{"compound": "orthorhombic Si8CGe7", "space_group": "Pmm2", "system": "substitutional antimony impurity at the silicon site (site 4 of 6), 1 in 16", "method": "HSE", "substitutional energy [eV]": 0.9}
{"compound": "cubic lead disulfide (PbS2)", "space_group": "Pa-3", "system": "substitutional indium impurity at the lead site, 1 in 16", "method": "r²SCAN", "substitutional energy [eV]": 0.4}
{"compound": "Ti4AuZnC2", "space_group": "P-6m2", "system": "Sn substituting for Zn, 1 in 4", "method": "r²SCAN", "substitutional energy [eV]": -1.3}
{"compound": "monoclinic Zr2TiGeO8", "space_group": "P2", "system": "substitutional palladium impurity at the germanium site, 1 in 4", "method": "r²SCAN+D3(BJ)", "remark": "doubtful: it includes the strain energy of another functional's geometry", "substitutional energy [eV]": 4.9}
{"compound": "monoclinic K2TlInO4", "space_group": "P2/m", "system": "substitutional gallium impurity at the thallium site, 1 in 6", "method": "PET-OMat-S (machine-learned potential)", "substitutional energy [eV]": -2.2}
{"compound": "tetragonal Zr4GaSi", "space_group": "I422", "system": "substitutional aluminum impurity at the gallium site, 1 in 4", "method": "r²SCAN", "substitutional energy [eV]": 0.5}
{"compound": "Ba2TlNbO6", "space_group": "I4/m", "system": "Hg substituting for Tl, 1 in 4", "method": "r²SCAN", "substitutional energy [eV]": 2.3}
{"compound": "monoclinic Ta4MoSSe9", "space_group": "Cm", "system": "substitutional bismuth impurity at the selenium site (site 9 of 9), 1 in 27", "method": "HSE06+D3(BJ)", "remark": "doubtful: this method may have relaxed the cell to another structure than the given one", "substitutional energy [eV]": 2.2}
{"compound": "Si8Ge3Sn5", "space_group": "P1", "system": "B substituting for Si (site 5 of 8), 1 in 16", "method": "DFT-LDA", "remark": "doubtful: it includes the strain energy of another functional's geometry", "substitutional energy [eV]": 0.7}
{"compound": "tetragonal trilead tetraoxide (Pb3O4)", "space_group": "P4_2/mbc", "system": "substitutional thallium impurity at the lead site (3-fold site), 1 in 12", "method": "MACE-MPA-0 (machine-learned potential)", "substitutional energy [eV]": 1.4}
{"compound": "tetragonal ZrTi5C6", "space_group": "P4/mmm", "system": "substitutional boron impurity at the carbon site (site 3 of 4), 1 in 24", "method": "r²SCAN", "substitutional energy [eV]": 1.7}
{"compound": "orthorhombic V3Pd4", "space_group": "Cmmm", "system": "substitutional silver impurity at the palladium site (15-fold site), 1 in 16", "method": "r²SCAN+SOC", "substitutional energy [eV]": 0.5}
{"compound": "rhombohedral PtPd3Bi8", "space_group": "R-3", "system": "substitutional cadmium impurity at the bismuth site (next to 1 Bi and 3 Pd), 1 in 16", "method": "MACE-MPA-0 (machine-learned potential)", "substitutional energy [eV]": 0.4}
{"compound": "monoclinic cobalt phosphoselenide (CoPSe)", "space_group": "P2_1/c", "system": "substitutional silicon impurity at the phosphorus site, 1 in 8", "method": "GGA-PBEsol", "substitutional energy [eV]": 0.6}
{"compound": "orthorhombic RbH3O2", "space_group": "Cmc2_1", "system": "substitutional potassium impurity at the rubidium site, 1 in 6", "method": "r²SCAN", "substitutional energy [eV]": 0.0}
{"compound": "tetragonal Pb8S3Se4Te", "space_group": "P4/mmm", "system": "substitutional chlorine impurity at the selenium site (site 2 of 2), 1 in 8", "method": "MS1", "remark": "doubtful: it includes the strain energy of another functional's geometry", "substitutional energy [eV]": 0.0}
{"compound": "Sc2O2ClBr", "system": "Se substituting for Br in a sheet, 1 in 4", "method": "HSE", "substitutional energy [eV]": 2.4}
{"compound": "monoclinic K3NaAu2Sb2", "space_group": "Pm", "system": "substitutional cadmium impurity at the gold site, 1 in 8", "method": "HSE", "remark": "doubtful", "substitutional energy [eV]": 1.0}
{"compound": "Mn2CoAl", "space_group": "F-43m", "system": "Zr substituting for Mn (next to 4 Co and 4 Mn), 1 in 16", "method": "r²SCAN", "substitutional energy [eV]": -0.2}
{"compound": "trigonal SbTe", "space_group": "P-3m1", "system": "substitutional bismuth impurity at the antimony site (site 1 of 3), 1 in 24", "method": "SevenNet-0+D3(BJ) (machine-learned potential)", "substitutional energy [eV]": -0.2}
{"compound": "trigonal LiGeBiTe3", "space_group": "P3m1", "system": "substitutional lead impurity at the bismuth site, 1 in 4", "method": "MACE-MPA-0 (machine-learned potential)", "substitutional energy [eV]": -0.1}
{"compound": "orthorhombic Ca2RhIr3Sn4", "space_group": "C222", "system": "substitutional lead impurity at the tin site (site 2 of 3), 1 in 12", "method": "r²SCAN+SOC", "remark": "doubtful: it includes the strain energy of another functional's geometry", "substitutional energy [eV]": 1.0}
{"compound": "monoclinic Sr3Cu4Al2", "space_group": "C2/m", "system": "substitutional barium impurity at the strontium site (15-fold site), 1 in 9", "method": "AM05", "remark": "doubtful: it includes the strain energy of another functional's geometry", "substitutional energy [eV]": 0.2}
{"compound": "trigonal Mo7RuN8", "space_group": "P3m1", "system": "substitutional carbon impurity at the nitrogen site (site 4 of 4), 1 in 16", "method": "r²SCAN+D3(BJ)-ATM", "substitutional energy [eV]": 1.1}
{"compound": "monoclinic diarsenic pentasulfide (As2S5)", "space_group": "C2/c", "system": "substitutional selenium impurity at the sulfur site (site 2 of 3), 1 in 20", "method": "rVV10", "substitutional energy [eV]": 0.2}
{"compound": "LaNi6Si4", "space_group": "P-6m2", "system": "Bi substituting for Si (9-fold site), 1 in 12", "method": "GGA-PBEsol", "substitutional energy [eV]": 2.7}
{"compound": "tetragonal Rh2PtIn", "space_group": "I4/mmm", "system": "substitutional silver impurity at the indium site, 1 in 8", "method": "HSE", "substitutional energy [eV]": 2.1}
{"compound": "rock salt stannous selenide", "space_group": "Fm-3m", "system": "substitutional nitrogen impurity at the selenium site, 1 in 16", "method": "revTPSS", "remark": "doubtful: it includes the strain energy of another functional's geometry", "substitutional energy [eV]": 2.5}
{"compound": "anti-ThCr2Si2-type La2BiO2", "system": "substitutional sodium impurity at the lanthanum site, 1 in 10", "method": "r²SCAN+SOC", "remark": "doubtful: it includes the strain energy of another functional's geometry", "substitutional energy [eV]": 4.1}
{"compound": "hexagonal scandium monotelluride (ScTe)", "space_group": "P6_3/mmc", "system": "substitutional selenium impurity at the tellurium site (site 2 of 2), 1 in 16", "method": "GGA-PBEsol", "substitutional energy [eV]": -0.6}
{"compound": "Ba3Sr", "space_group": "P-6m2", "system": "Lu substituting for Ba (next to 12 Ba), 1 in 27", "method": "GGA-PBEsol", "substitutional energy [eV]": 1.0}
{"compound": "LaPtCu4", "space_group": "P-6m2", "system": "Ag substituting for Pt, 1 in 6", "method": "DFT-LDA", "remark": "doubtful: it includes the strain energy of another functional's geometry", "substitutional energy [eV]": 1.5}